Calculated properties

compound  symmetry  system  functional  E_vac − EF [eV]
Ga3CdBa  I-4m2  (100) surface plane  DFT-r2SCAN  3.5